Calculated properties

CuNpI₆ (C2/m); HSE06 hybrid DFT; calculated least direct gap 1.33 eV
Fe₂CoB₂ (P4/mbm); r2SCAN meta-GGA; interband ε2 (3 eV) 15; interband ε2 (5 eV) 8.5
Zr₆Zn₂₃As (Fm3̄m); r2SCAN meta-GGA; interband ε2 (0.5 eV) 72; interband ε2 (0.75 eV) 52; interband ε2 (1 eV) 48; interband ε2 (1.25 eV) 30; interband ε2 (1.5 eV) 25; interband ε2 (2 eV) 22
BaRu(AsO₄)₂ (P3̄); r2SCAN meta-GGA; volume 14.1 Å³ per atom